TiMg2 in P6/mmm, #191 / PBEsol / enthalpy of formation 0.26 eV atom⁻¹